Simulation summary

Crystal, Symmetry, System, Method, Theoretical Eg [eV]
Cd3Sn3S2Se4, "P-3m1, trigonal", -, HSE06, 0.00
Rb2AuH5, "I4mm, tetragonal", (001)-plane biaxial strain: +3.6%, HSE06, 2.63
ordered SrTe0.25Se0.75, "R-3m, rhombohedral", constrained to the Ba4TeSe3 lattice, LDA, 1.83
SnBrI3, P21, at 3 GPa, EV93, 1.33